First-principles data

HSE06 hybrid DFT run on C2Zr3 (R-3c) finished: formation energy = -0.75 eV per atom
rVV10 run on RuTeF (P3m1) finished: bulk modulus = 53 GPa
r2SCAN+SOC run on BaS3Sn (C2/m) finished: volume = 26.3 Å³ per atom
DFT (PBEsol) run on Na3SSe3Ta (R3m) finished: static dielectric constant = 3.3
DFT (PBEsol) run on Ge6HfTaTi (P2), under an applied pressure of 3 GPa finished: volume = 15.8 Å³ per atom
r2SCAN meta-GGA run on Mo2BP (P63/mmc), on the lattice of Ta2BP finished: mean distance to the nearest neighbour = 2.341 Å, mean distance from the Mo site to its 6 nearest neighbours = 2.419 Å
r2SCAN+D3(BJ)-ATM run on CaSi2O5 (C2/c), on the lattice of CaGe2O5 finished: static dielectric constant = 13.5
HSE06 hybrid DFT run on CsK3Au2Bi2 (Pm) finished: bulk modulus = 14 GPa
HSE06 hybrid DFT run on GeSi5 (P3m1) (remark: doubtful: it includes the strain energy of another functional's geometry) finished: formation energy = 0.01 eV per atom
r2SCAN meta-GGA run on Al2Ga2InSb5 (I-4m2) finished: hole mass (harmonic mean over directions) = 0.116 m_e
r2SCAN meta-GGA run on GeHfO3 (P2_1/m) finished: density = 7.421 g/cm³, mean distance to the nearest neighbour = 2.060 Å, lattice constant a = 5.398 Å, lattice constant b = 3.320 Å, lattice constant c = 7.801 Å, β of the conventional cell = 106.8 °
DFT (PBEsol) run on CdMg2Se4Zn (Pmm2) finished: shear modulus (Hill average) = 17.40 GPa, Young's modulus (Hill average) = 46.96 GPa, highest zone-centre vibration of the computed cell = 290.4 cm⁻¹, Poisson's ratio (Hill average) = 0.350, longitudinal speed of sound in a polycrystal = 4.138 km/s, transverse speed of sound in a polycrystal = 1.989 km/s